Within r2SCAN, BaBi2O5 in Cmcm, orthorhombic is found to have a Ba-site Vzz of 16.6 ×10²¹ V/m², an electric field gradient asymmetry η at the barium nucleus of 0.60, a magnitude of CQ(Ba) of 94.5 MHz, a maximum barium nuclear quadrupole resonance (NQR) frequency of 50.0 MHz, a Bi-site Vzz of -27.6 ×10²¹ V/m² and an electric field gradient asymmetry η at the bismuth nucleus of 0.20.
Ca3Ru2Zn9 in Immm, orthorhombic was studied in r2SCAN, where its Ru-site Vzz equals 1.36 ×10²¹ V/m², its electric field gradient asymmetry η at the ruthenium nucleus equals 0.24, its magnitude of CQ(Ru) equals 15.2 MHz and its maximum ruthenium nuclear quadrupole resonance (NQR) frequency equals 4.50 MHz.
Within r2SCAN+rVV10, CsTl2BiI6 in R3, rhombohedral is found to have a Cs-site Vzz of 2.87 ×10²¹ V/m², an electric field gradient asymmetry η at the cesium nucleus of 0.00, a magnitude of CQ(Cs) of 0.238 MHz, a maximum cesium nuclear quadrupole resonance (NQR) frequency of 0.051 MHz, a Bi-site Vzz of -1.37 ×10²¹ V/m² and an electric field gradient asymmetry η at the bismuth nucleus of 0.00.
queitite (Pb4Zn2Si3O11(SO4)) was studied in r2SCAN, where its S-site Vzz equals -1.39 ×10²¹ V/m², its electric field gradient asymmetry η at the sulfur nucleus equals 0.45, its magnitude of CQ(S) equals 2.33 MHz and its maximum sulfur nuclear quadrupole resonance (NQR) frequency equals 1.20 MHz.